Simulation summary

crystal, system, method, remark, result
cubic diamond (carbon), "pair made of Be on a lattice site and Mg on a lattice site, charge 0, spin 1, about C3v symmetry, nucleus: C with 4 C at 1.53 to 1.54 Å, 2.39 Å from the atom with the most spin, mean of 6 alike", PBEsol on HSE06 geometries, -, isotropic ¹³C hyperfine coupling a 10.1 MHz; axial ¹³C hyperfine coupling b (A∥ = a + 2b) 2.24 MHz; net spin on the atom (in its Voronoi cell) 0.033 electrons
4H-carborundum, "pair made of Ti at the Si position and a F interstitial defect, 4H polytype, charge 0, spin 1/2, on the quasi-cubic site of Si, about Cs symmetry, nucleus: C with 4 Si at 1.91 to 1.99 Å and 1 Ti at 2.20 Å, 2.2 Å from the atom with the most spin", DFT-HSE06, this charge is never the stable one, isotropic ¹³C hyperfine coupling a -7.69 MHz; axial ¹³C hyperfine coupling b (A∥ = a + 2b) 4.46 MHz; net spin on the atom (in its Voronoi cell) 0.056 electrons; net s spin on the atom (in its PAW sphere) -0.001 electrons; net p spin on the atom (in its PAW sphere) 0.014 electrons